Within harmonic transition-state theory on r2SCAN+rVV10//rev-vdW-DF2, the loss of one H atom from adsorbed C₂H₅ to the Ir(100) surface, leaving C₂H₄* and H* (remark: the same calculation in rev-vdW-DF2 missed its lab check on barriers) is found to have a decadic logarithm of the forward rate coefficient in s⁻¹ at 200 °C of 11.1, a decadic logarithm of the forward rate coefficient in s⁻¹ at 300 °C of 11.3, a decadic logarithm of the forward rate coefficient in s⁻¹ at 400 °C of 11.4 and a 300 °C reverse rate constant per site at unit coverages, log10(k/s⁻¹) of 4.9. Within harmonic transition-state theory on RPBE//rev-vdW-DF2, the decomposition of surface-bound MoOCl₃ to surface-bound MoCl₃ and O on Mo(110) with 7.1 coadsorbed CH₃ per nm² (cell cross-section 1.12 nm^2) (remark: the layer rearranges into a higher form than its reference, and a lower one may exist; the saddle has no imaginary mode on a rigid slab; may be too fast, as any rise to the separated fragments isn't counted; further bonds break past the saddle) is found to have a decadic logarithm of the forward rate coefficient in s⁻¹ at 200 °C of 7.0, a decadic logarithm of the forward rate coefficient in s⁻¹ at 300 °C of 7.9 and a decadic logarithm of the forward rate coefficient in s⁻¹ at 400 °C of 8.6. the reaction Ru(C6H6)(tmm)* → Ru(cyclo[CCHCHCHCHCH])(tmm)* + H* on Ru(0001) precovered with 10.1 H per nm² (1.59 nm² cell, tmm: trimethylenemethane) was studied in harmonic transition-state theory on r2SCAN+rVV10//rev-vdW-DF2 (remark: the same calculation in rev-vdW-DF2 missed its lab check on clean surfaces' barriers; the barrier may be too high, as the path starts above the reactants' lowest state; the search may have missed a lower arrangement of the layer; may be too fast, as any rise to the separated fragments isn't counted), where its decadic logarithm of the forward rate coefficient in s⁻¹ at 200 °C equals 5.5, its decadic logarithm of the forward rate coefficient in s⁻¹ at 300 °C equals 6.8 and its decadic logarithm of the forward rate coefficient in s⁻¹ at 400 °C equals 7.7. the splitting of surface-bound HCOOH into surface-bound CHOH and O on the rhodium (211) surface already carrying 1.7 cyclopentadienyl ligands per square nanometer (cell cross-section 1.78 nm^2) was studied in harmonic transition-state theory on rev-vdW-DF2 (remark: this method missed its lab check on clean surfaces' barriers; the barrier may be too high, as the path starts above the reactants' lowest state; the search may have missed a lower arrangement of the layer), where its decadic logarithm of the forward rate coefficient in s⁻¹ at 200 °C equals 0.5, its decadic logarithm of the forward rate coefficient in s⁻¹ at 300 °C equals 2.5, its decadic logarithm of the forward rate coefficient in s⁻¹ at 400 °C equals 3.9 and its 300 °C reverse rate constant per site at unit coverages, log10(k/s⁻¹) equals 0.3. the elementary step Al(CH₃)₂Cl* + NiCl₂* → Al(CH₃)₂Cl₂* + NiCl* on Al-terminated NiAl(100) was studied in harmonic transition-state theory on rev-vdW-DF2 (remark: this method missed its lab check on barriers; only an estimate, as no saddle converged; further bonds break past the saddle), where its 200 °C forward rate constant per site at unit coverages, log10(k/s⁻¹) equals 9.7, its 300 °C forward rate constant per site at unit coverages, log10(k/s⁻¹) equals 10.2, its 400 °C forward rate constant per site at unit coverages, log10(k/s⁻¹) equals 10.6 and its 300 °C reverse rate constant per site at unit coverages, log10(k/s⁻¹) equals 12.7. Within harmonic transition-state theory on rev-vdW-DF2, CC(O)CHC(O)O* dissociation into OC(O)CHCO* and C* on Pt(111) (remark: this method missed its lab check on barriers) is found to have a decadic logarithm of the forward rate coefficient in s⁻¹ at 200 °C of 6.9, a decadic logarithm of the forward rate coefficient in s⁻¹ at 300 °C of 8.0, a decadic logarithm of the forward rate coefficient in s⁻¹ at 400 °C of 8.8 and a 300 °C reverse rate constant per site at unit coverages, log10(k/s⁻¹) of 3.5. the reaction Si2H6* → 2 SiH3* on Si-terminated CoSi2(111) precovered with 6.3 CH2CHCH2 per nm² (1.12 nm² cell) was studied in harmonic transition-state theory on rev-vdW-DF2 (remark: this method missed its lab check on clean surfaces' barriers; the surface itself rearranges; the search may have missed a lower arrangement of the layer; no saddle, and the path may rise further), where its decadic logarithm of the forward rate coefficient in s⁻¹ at 200 °C equals -15.8, its decadic logarithm of the forward rate coefficient in s⁻¹ at 300 °C equals -10.6, its decadic logarithm of the forward rate coefficient in s⁻¹ at 400 °C equals -6.8 and its log10(s_r) at 300 °C, with s_r the reactive sticking coefficient without blocking by the layer equals -22.4. the reaction IrCl(CO)3* → IrCl(CO)2* + CO* on Al/Ir-terminated IrAl(110) precovered with 7.8 H per nm² (1.02 nm² cell) was studied in harmonic transition-state theory on r2SCAN+rVV10//rev-vdW-DF2 (remark: the same calculation in rev-vdW-DF2 missed its lab check on clean surfaces' barriers; a bond is so stretched that an adsorbate may be little more than its pieces; an adsorbed state may be short-lived; the layer rearranges into a higher form than its reference, and a lower one may exist; may be too fast, as any rise to the separated fragments isn't counted; further bonds break past the saddle), where its decadic logarithm of the forward rate coefficient in s⁻¹ at 200 °C equals 6.4, its decadic logarithm of the forward rate coefficient in s⁻¹ at 300 °C equals 7.5 and its decadic logarithm of the forward rate coefficient in s⁻¹ at 400 °C equals 8.2. Within harmonic transition-state theory on RPBE//rev-vdW-DF2, C₂H₆(ads) → C₂H₅(ads) + H(ads) on tetragonal MoSi₂(110) (Mo/Si termination) (remark: the reactant is unbound in this method, so this means little) is found to have a decadic logarithm of the forward rate coefficient in s⁻¹ at 200 °C of 1.3, a decadic logarithm of the forward rate coefficient in s⁻¹ at 300 °C of 3.2 and a decadic logarithm of the forward rate coefficient in s⁻¹ at 400 °C of 4.5. the reaction Cu(P(CH3)3)(Cp)* + H* → Cu(P(CH3)3)* + CpH* on Al-terminated θ-CuAl2(001) precovered with 16.4 H per nm² (cell cross-section 1.83 nm^2) was studied in harmonic transition-state theory on rev-vdW-DF2 (remark: this method missed its lab check on clean surfaces' barriers; the surface itself rearranges; the layer rearranges into a higher form than its reference, and a lower one may exist; the barrier may be too high, as the path starts above the reactants' lowest state; may include a further rebuilding of the surface; DFT didn't follow the whole path; may be too fast, as any rise to the separated fragments isn't counted), where its 200 °C forward rate constant per site at unit coverages, log10(k/s⁻¹) equals 5.5, its 300 °C forward rate constant per site at unit coverages, log10(k/s⁻¹) equals 7.1 and its 400 °C forward rate constant per site at unit coverages, log10(k/s⁻¹) equals 8.2. the reaction Ru(Me-amd)2(CO)2* → Ru(Me-amd)2(CO)* + CO* on Al-terminated RuAl(100) precovered with 1.9 CH3CH(CH2)CH3 per nm² (1.61 nm² cell, Me-amd: N,N'-dimethylacetamidinate) was studied in harmonic transition-state theory on rev-vdW-DF2 (remark: this method missed its lab check on clean surfaces' barriers; the saddle has no imaginary mode on a rigid slab; DFT didn't follow the whole path; may be too fast, as any rise to the separated fragments isn't counted), where its decadic logarithm of the forward rate coefficient in s⁻¹ at 200 °C equals 6.1, its decadic logarithm of the forward rate coefficient in s⁻¹ at 300 °C equals 7.1, its decadic logarithm of the forward rate coefficient in s⁻¹ at 400 °C equals 7.7 and its log10(s_r) at 300 °C, with s_r the reactive sticking coefficient without blocking by the layer equals 0.0. Within harmonic transition-state theory on optB88-vdW//rev-vdW-DF2, CHCCHC* → CCHCC* + H* on Si-terminated HfSi(210) (b < c < a) (remark: the same calculation in rev-vdW-DF2 missed its lab check on barriers) is found to have a decadic logarithm of the forward rate coefficient in s⁻¹ at 200 °C of 2.2, a decadic logarithm of the forward rate coefficient in s⁻¹ at 300 °C of 4.2, a decadic logarithm of the forward rate coefficient in s⁻¹ at 400 °C of 5.6 and a 300 °C reverse rate constant per site at unit coverages, log10(k/s⁻¹) of 8.1. the AlF–I bond-breaking step AlFI* → AlF* + I* on Al-terminated D023-ZrAl₃(110) was studied in harmonic transition-state theory on rev-vdW-DF2 (remark: this method missed its lab check on barriers), where its decadic logarithm of the forward rate coefficient in s⁻¹ at 200 °C equals 11.4, its decadic logarithm of the forward rate coefficient in s⁻¹ at 300 °C equals 11.7, its decadic logarithm of the forward rate coefficient in s⁻¹ at 400 °C equals 11.9 and its 300 °C reverse rate constant per site at unit coverages, log10(k/s⁻¹) equals 11.7. Within harmonic transition-state theory on rev-vdW-DF2, the reaction Hf(N(CH3)2)4(NH3)* → Hf(N(CH3)2)3(NH3)* + N(CH3)2* on Hf/N-terminated HfN(100) (remark: this method missed its lab check on barriers) is found to have a decadic logarithm of the forward rate coefficient in s⁻¹ at 200 °C of 6.4, a decadic logarithm of the forward rate coefficient in s⁻¹ at 300 °C of 7.6, a decadic logarithm of the forward rate coefficient in s⁻¹ at 400 °C of 8.4 and a 300 °C reverse rate constant per site at unit coverages, log10(k/s⁻¹) of 0.4. Within harmonic transition-state theory on RPBE//rev-vdW-DF2, the reaction Al(Me-amd)(CH3)* → Al(CH3)* + Me-amd* on Al/Cu-terminated η2-CuAl(001) (axes b < c < a) (Me-amd: N,N'-dimethylacetamidinate) (remark: the saddle has no imaginary mode on a rigid slab) is found to have a decadic logarithm of the forward rate coefficient in s⁻¹ at 200 °C of 5.2, a decadic logarithm of the forward rate coefficient in s⁻¹ at 300 °C of 6.7, a decadic logarithm of the forward rate coefficient in s⁻¹ at 400 °C of 7.8 and a 300 °C reverse rate constant per site at unit coverages, log10(k/s⁻¹) of 5.1.